At the RPBE//rev-vdW-DF2 level, CHCHCCH* dissociation to CHCCHC* + H* at the (10-15) surface of ruthenium shows an activation barrier relative to the adsorbed reactant of 0.33 eV.

According to r2SCAN+rVV10//rev-vdW-DF2, scission of surface-bound CH3C into surface-bound CH3 and a carbon adatom on the N/Ti termination of TiN(100) (remark: the same calculation in rev-vdW-DF2 missed its lab check) has an activation barrier relative to the adsorbed reactant of 1.65 eV.

At the RPBE//rev-vdW-DF2 level, the reaction cyclo[CH2CH2CH2CH2CH2CH2]* → cyclo[CH2CH2CH2CH2CH2CH]* + H* on Rh(211) (remark: the reactant is unbound in this method, so this means little) shows an activation barrier relative to the adsorbed reactant of 0.50 eV.

At the rev-vdW-DF2 level, Al(C2H5)2* → Al(C2H5)* + C2H5* on Al/Ir-terminated IrAl(110) (remark: this method missed its lab check) shows an activation barrier relative to the adsorbed reactant of 0.36 eV.

At the r2SCAN+rVV10//rev-vdW-DF2 level, NH2N* dissociation to NH2* + N* at the (111) surface of iridium (remark: the same calculation in rev-vdW-DF2 missed its lab check) shows an activation barrier relative to the adsorbed reactant of 0.62 eV.

At the r2SCAN+rVV10//rev-vdW-DF2 level, CH3F(ads) → CH3(ads) + F(ads) on Al-terminated Al3Ti(110) (remark: the same calculation in rev-vdW-DF2 missed its lab check; may include the slab's own magnetism) shows an activation barrier relative to the adsorbed reactant of 0.53 eV and a transition-state level on the energy profile, with the gas-phase reactant as zero of 0.25 eV.

According to rev-vdW-DF2, the bond-breaking step that turns adsorbed Al(C2H5)F2 into adsorbed Al(C2H5)F plus fluorine adatom on Al/Co-terminated CoAl(110) (remark: this method missed its lab check) has an activation barrier relative to the adsorbed reactant of 0.59 eV and a transition-state level on the energy profile, with the gas-phase reactant as zero of -1.17 eV.

At the optB88-vdW//rev-vdW-DF2 level, SiH3SiHSiH3* → SiH3SiH* + SiH3* on the Si-terminated C49-TiSi2(021) surface (a < c < b) (remark: the same calculation in rev-vdW-DF2 missed its lab check; the saddle has no imaginary mode on a rigid slab) shows an activation barrier relative to the adsorbed reactant of 0.50 eV.

At the rev-vdW-DF2 level, HCN(ads) → CN(ads) + H(ads) on Si-terminated Mo3Si(110) (remark: this method missed its lab check) shows an activation barrier relative to the adsorbed reactant of 0.99 eV and a transition-state level on the energy profile, with the gas-phase reactant as zero of -0.55 eV.

According to rev-vdW-DF2, the bond-breaking step that turns adsorbed CH3C(CH)NCHCHNC(CH3)CH3 into adsorbed CH3C(CH)NCHCHNC(CH2)CH3 plus hydrogen adatom on Al/Ni-terminated NiAl(110) (remark: this method missed its lab check) has an activation barrier relative to the adsorbed reactant of 0.87 eV.

At the RPBE//rev-vdW-DF2 level, the elementary step *SiH3 → *SiH2 + *H on tetragonal-phase MoSi2(110) with mixed Mo/Si termination shows an activation barrier relative to the adsorbed reactant of 0.23 eV.

According to RPBE//rev-vdW-DF2, the reaction Al(CH3)Cl2* → Al(CH3)Cl* + Cl* on Cu(111) has an activation barrier relative to the adsorbed reactant of 0.33 eV and a transition-state level on the energy profile, with the gas-phase reactant as zero of 0.18 eV.

At the RPBE//rev-vdW-DF2 level, the reaction Al(CH3CH(CH3)O)(C2H5)* → Al(CH3CH(CH3)O)* + C2H5* on Al-terminated γ-TiAl(110) shows an activation barrier relative to the adsorbed reactant of 0.71 eV.

According to RPBE//rev-vdW-DF2, the reaction Mo(N(CH3)2)4* → Mo(N(CH3)2)3* + N(CH3)2* on Mo(110) precovered with 3.4 C2H5 per nm² (supercell area of 1.75 nm²) (remark: the reactant is unbound in this method, so this means little) has an activation barrier relative to the adsorbed reactant of 0.56 eV.

According to RPBE//rev-vdW-DF2, the reaction Ni(iPr-dad)* → Ni* + iPr-dad* on Si-terminated NiSi2(111) (iPr-dad: 1,4-diisopropyl-1,4-diazabutadiene) (remark: the saddle has no imaginary mode on a rigid slab; the barrier may be too low, as DFT didn't follow the whole path) has an activation barrier relative to the adsorbed reactant of 0.46 eV.

According to r2SCAN+rVV10//rev-vdW-DF2, cyclo[C(CH2CH3)(SiI2)CHCHCHCH]* ⟶ cyclo[C(CH2CH3)(SiI)CHCHCHCH]* + I* on CoSi2(111) with Si termination (remark: the same calculation in rev-vdW-DF2 missed its lab check; the saddle has no imaginary mode on a rigid slab; the top lies below the separated reactants or products) has an activation barrier relative to the adsorbed reactant of -0.03 eV.

At the optB88-vdW//rev-vdW-DF2 level, WOF3* dissociation to WF3* + O* at the (110) surface of tungsten (remark: the same calculation in rev-vdW-DF2 missed its lab check; the barrier may be too low, as DFT didn't follow the whole path) shows an activation barrier relative to the adsorbed reactant of 0.68 eV.

According to rev-vdW-DF2, CH3C(CH)NC* dissociation to CH3C(C)NC* + H* at the (111) surface of nickel (remark: this method missed its lab check) has an activation barrier relative to the adsorbed reactant of 0.37 eV.

According to optB88-vdW//rev-vdW-DF2, SiBr2Cl2(ads) → SiBr2Cl(ads) + Cl(ads) on Si-terminated NbSi2(10-12) (remark: the same calculation in rev-vdW-DF2 missed its lab check; a lower path, on which other bonds change too, may exist) has an activation barrier relative to the adsorbed reactant of 0.42 eV and a transition-state level on the energy profile, with the gas-phase reactant as zero of -0.16 eV.

At the optB88-vdW//rev-vdW-DF2 level, the reaction of adsorbed Mo(NH)F3 to form adsorbed Mo(HF)NF2 at the molybdenum/nitrogen-terminated (001) face of beta-phase Mo2N (remark: the same calculation in rev-vdW-DF2 missed its lab check) shows an activation barrier relative to the adsorbed reactant of 2.17 eV.

At the r2SCAN+rVV10//rev-vdW-DF2 level, the loss of one H atom from adsorbed 2,4-pentanedionate to give CH3C(O)CHC(CH2)O(a) and H(a) on Co(0001) (acac: acetylacetonate) (remark: the same calculation in rev-vdW-DF2 missed its lab check) shows an activation barrier relative to the adsorbed reactant of 0.93 eV.

According to rev-vdW-DF2, the reaction Ta((CH3)3CNH)(NH2)* → Ta((CH3)3CNH2)(NH)* on N-terminated ε-TaN(10-11) (remark: this method missed its lab check) has an activation barrier relative to the adsorbed reactant of 1.67 eV.